Computed values

Formula & Symmetry & Case & Method & Remark & Work function [eV] \\
\hline
Ir8Pd & I4/mmm & (001) surface, 7.7 Å film & r²SCAN & - & 5.6 \\
Cu5Al & - & (10-10)-oriented film, film thickness ca. 8 Å, Miller–Bravais indices {11-20} in the hexagonal parent, Ag substitution at the outermost Cu positions & LDA & - & 4.6 \\
CoNi3Cu2 & - & (0001)-oriented film, t ≈ 12 Å, outermost Ni atoms replaced with Ru & HSE06 & doubtful: the run may have ended in a false, metastable or unconverged electronic or spin state & 5.8 \\
Rh3Ga & Pm-3m & (111) surface, 13.1 Å film & AM05 & - & 4.8 \\
Ir4Pt5 (110) & I4/mmm & 11.7 Å slab & r²SCAN & - & 5.7 \\
Rh6Zn5B (001) & Immm & 6.1 Å slab & HSE06 & - & 4.7 \\
In4SbSe3 & I4/mmm & (100) surface, 11.8 Å film & r2SCAN+D3(BJ) & - & 4.2 \\
Sc3Au2Cu & P4/mmm & (110) surface, 11.7 Å film & GGA-PBEsol & - & 3.7 \\
TiPt (001) & Pnma & 5.4 Å slab & GGA-PBEsol & - & 4.2 \\
Ta2IrAl3 & P63/mmc & (10-10) surface, 13.3 Å film & HSEsol+SOC & - & 4.1 \\
Ni3Au2CuSn6 (10-10) & P-31m & 18.3 Å slab & r²SCAN & - & 4.6 \\
YScPd2Ga2 (11-20) & P-3m1 & 4.4 Å slab & GGA-PBEsol & - & 4.2 \\
B19 VPt (001) & - & 14.2 Å slab & r²SCAN & - & 5.0 \\
In2GaAl2As5 & C2 & (100) surface, 4.6 Å film & optB88-vdW & - & 4.8 \\
Zr4Zn3Al (110) & P4/mmm & 6.5 Å slab & optPBE-vdW & - & 4.0 \\
Mn4GeS8 (001) & F-43m & 9.3 Å slab & LDA & - & 5.0 \\
Mg5Zn (110) & P4/mmm & 11.2 Å slab & GGA-PBEsol & - & 3.7 \\
Sc6Si2C (111) & Fm-3m & 5.0 Å slab & HSE12s & - & 3.9 \\
InSnBi & - & (100)-oriented film, t ≈ 9 Å, outermost In atoms replaced with Tl & rev-vdW-DF2 & - & 4.1 \\
Sr2CuO2ClBr (100) & I4mm & 5.9 Å slab & HSE06 & doubtful & 4.6 \\
YScCS (11-20) & R3m & 8.9 Å slab & LDA+SOC & doubtful & 3.6 \\
LaYFe2CGe2 (010) & Cm & 8.0 Å slab & r²SCAN & doubtful & 3.9 \\
CaVGe3 & P63/mmc & (11-20) surface, 6.1 Å film & HSE06 & - & 4.6 \\
PtPdTe3S & - & 2D form & LDA & doubtful & 4.5 \\
Sc3Pt2 & - & (10-10)-oriented film, t ≈ 12 Å, outermost Pt atoms replaced with Ni & HSE06 & - & 3.6 \\
Sc4CN (010) & C2/m & 8.1 Å slab & HSE06 & - & 3.1 \\
Zr2PtGa2 (100) & P4/mbm & 6.5 Å slab & HISS & - & 3.5 \\
V4MoPt5 (110) & P4/mmm & 7.6 Å slab & r2SCAN+SOC & - & 4.8 \\
Au5Zn2Ga2 & - & (001)-oriented film, ≈10-Å-thick layer with the outermost Au substituted by Cu, indices in the ordered crystal's lattice basis & r²SCAN & - & 4.2 \\
Ir2Pt & P-3m1 & (0001) surface, 13.4 Å film & r²SCAN & - & 5.7 \\
L12 MnPt3 (311) & Pm-3m & 7.0 Å slab & LDA & - & 5.3 \\
VZnGa2 & - & (100)-oriented film, film thickness ~9 Å & r²SCAN & doubtful & 4.5 \\